Calculated properties

formula  space group  system  functional  remark  result
Sn₃SSe₅  P31m  -  rev-vdW-DF2  -  mean electron mass 0.28 m_e
Ag₂InGaTe₄ (silver indium gallium telluride)  I-4  Ge_Ga, site fraction 1/4  PET-OMat-S (machine-learned potential)  -  substitution energy 1.09 eV
Ti-Ni-Cu-Zn compound TiNiCuZn  P4mm  (110) face, t_film = 4.3 Å  r²SCAN+rVV10  -  work function 4.38 eV
HfTiO4  I-4m2  (100) surface, 3.9 Å film  rSCAN  -  electron affinity 3.41 eV
AgCuS  Cmcm  (010) surface, 10.1 Å film  r²SCAN  -  mean distance to the nearest neighbour 2.268 Å; distance between the film's outermost nuclei 9.392 Å; shortest distance between two atoms 2.115 Å
ScN (scandium nitride)  -  (001)-cut slab, ~11 Å thick, outermost Sc replaced by Al  LAK  -  ionization energy 5.53 eV
PtNiGeSi  P2₁/m  -  PET-OMat-S (machine-learned potential)  -  lowest optical phonon at the zone centre (negative if imaginary) 77.34 cm⁻¹
Al₄Se₃S  P3m1  As_S, 25% As-doped  r²SCAN+D4  doubtful  net spin moment of the cell 1 μB
ZnCdTe₂ (zinc cadmium telluride)  I-42d  -  GGA-PBEsol  -  volume 31.0 Å³/atom
K2Na2Pb2PN3  Fmm2  -  PET-MAD-S 1.6 (machine-learned potential)  -  volume 23.1 Å³/atom
In (indium)  -  (100)-cut slab, ~8 Å thick, outermost In replaced by Sn  GGA-PBE  doubtful  density of states within about 0.2 eV of the Fermi level 0.468 states/eV per atom
In₂AlNSb₂  P3m1  V_In⁰ (4-fold site), 24-site supercell, all Δμ = 0 relative to the elemental phases  LAK  doubtful: it includes the strain energy of another functional's geometry  defect formation energy 0.18 eV